{"formula": "monoclinic ZrO₂", "case": "Ge–Cl complex (Ge_Zr–Cl_O), charge 0, spin 1/2, on the O site with 3 Zr at a mean 2.09 Å, about C1 symmetry, nucleus: O with 1 Ge at 1.99 Å and 2 Zr at 2.09 Å, 1.99 Å from the atom with the most spin", "xc": "HSE06 hybrid DFT", "remark": "this charge is never the stable one", "p-orbital spin population in the atom's PAW sphere [electrons]": 0.039}
{"formula": "alpha-Al2O3", "sg": "R-3c", "case": "Y on Al's site next to interstitial O, charge +1, spin 1/2, about C1 symmetry, nucleus: O with 1 O at 1.32 Å, 2 Al at 1.90 to 2.09 Å and 1 Y at 2.44 Å, 1.32 Å from the atom with the most spin", "xc": "HSE06 hybrid DFT", "p-orbital spin population in the atom's PAW sphere [electrons]": 0.240}